Computed values

| compound | symmetry | method | remark | bulk over shear modulus | longitudinal sound speed [km/s] | transverse sound speed [km/s] | mean sound speed [km/s] | Debye temperature [K] | minimum lattice thermal conductivity [W/(m K)] |
|---|---|---|---|---|---|---|---|---|---|
| Mo<sub>2</sub>Pt<sub>5</sub>Rh<sub>2</sub> | No. 12 | r2SCAN | metallic, and in good metals electrons carry most of the heat | 2.21 | 5.18 | 2.75 | 3.08 | 373 | 0.98 |